[optB88-vdW//r²SCAN+rVV10] amorphous SiO2 with 4.1 OH per nm², reaction RuCpEt(CO)2 → Ru(C5H5)Et(CO)* + CO (RuCpEt(CO)2 = dicarbonyl(cyclopentadienyl)(ethyl)ruthenium) at a full inhibitor layer of (dimethylamino)trimethylsilane (bound by SiMe3(NMe2) + H* → SiC3H9* + C2H7N; 2.8 per nm²), less one molecule per cell,, 1.45 nm² cell (remark: not checked against measurements; one patch of a glass that a learned potential made; the slab has a lower form): ΔETS (vs. separated reactants) = 1.38 eV, activation energy from the adsorbed state = 2.33 eV, shift of the transition-state energy by the inhibitor, inhibited less uninhibited surface, each at its best site = 0.36 eV, ΔE_rxn (separated reactants → adsorbed products) = 1.17 eV, ΔEr for non-interacting reactants going to non-interacting products = 1.45 eV
[optB88-vdW//r²SCAN+rVV10] a-Si3N4 surface bearing 4.3 NH2 groups and 4.3 NH groups per nm², reaction N-H* + Ru(PhEt)(Et-chd) → N-Ru(Et-chd)(PhEt·H)* (Ru(PhEt)(Et-chd) = (1-ethyl-1,4-cyclohexadiene)(ethylbenzene)ruthenium) at a full inhibitor layer of butanal (bound by butanal → C4H8O*; 0.9 per nm²), 1.16 nm² of surface per supercell (remark: not checked against measurements; an unconfirmed saddle; its edge-sharing tetrahedra may be unusually reactive; one patch of a glass that a learned potential made; the slab has a lower form): ΔETS (vs. separated reactants) = 0.72 eV, activation energy from the adsorbed state = 2.02 eV, shift of the transition-state energy by the inhibitor, inhibited less uninhibited surface, each at its best site = 0.00 eV
[rev-vdW-DF2//r²SCAN+rVV10] bare W(110) surface, reaction SiH(NMe2)3 → Si(NMe2)3* + H* (SiH(NMe2)3 = tris(dimethylamino)silane) at a full inhibitor layer of (dimethylamino)trimethylsilane (bound by SiMe3(NMe2) → SiC5H14N* + ½ H2; 2.0 per nm²), 1.48 nm² of surface per supercell (remark: not checked against measurements; from a constrained structure, not a true saddle): ΔETS (vs. separated reactants) = 1.21 eV, activation energy from the adsorbed state = 1.78 eV
[r²SCAN+rVV10] bare Ru(0001), reaction Hf(MeCp)2Me(OMe) → Hf(MeCp)2(OMe)* + Me* (Hf(MeCp)2Me(OMe) = methoxo(methyl)bis(methylcyclopentadienyl)hafnium) at a full inhibitor layer of bis(dimethylamino)dimethylsilane (bound by SiMe2(NMe2)2 → SiC6H17N2* + ½ H2; 1.9 per nm²), 1.57 nm² cell (remark: not checked against measurements; an unconfirmed saddle; the inhibitors move aside, over an unknown barrier): ΔETS (vs. separated reactants) = 0.90 eV, activation energy from the adsorbed state = 1.72 eV, shift of the transition-state energy by the inhibitor, inhibited less uninhibited surface, each at its best site = 2.61 eV
[rev-vdW-DF2//r²SCAN+rVV10] non-crystalline Al2O3 with 7.2 surface OH groups per square nanometer, reaction O-[C4H12NSi]* + WCl5 → O-WCl4* + [C4H12NSi]Cl at a full inhibitor layer of bis(dimethylamino)dimethylsilane (bound by SiMe2(NMe2)2 + H* → SiC4H12N* + C2H7N; 1.8 per nm²), less one molecule per cell,, 1.11 nm² of surface per supercell (remark: not checked against measurements; an unconfirmed saddle; one patch of a glass that a learned potential made; other bonds change too; the slab has a lower form): ΔETS (vs. separated reactants) = -0.86 eV, activation energy from the adsorbed state = 0.83 eV